Computed values

DFT (r2SCAN) gives Ga1 O3 Sc1 (R3m, rhombohedral) a cell volume per atom of 11.0 A^3/atom. DFT (r2SCAN) predicts that Ti4Ta4C5N3 (R-3m) has a cell volume per atom of 10.4 A^3/atom. DFT (r2SCAN) gives B6 Cd1 Hf2 Mg2 Pd1 (P3m1, trigonal) a cell volume per atom of 12.0 A^3/atom. DFT (r2SCAN) gives Al2 Ba3 Ga4 O12 Sr1 Te1 (Cm, monoclinic) a cell volume per atom of 19.9 A^3/atom.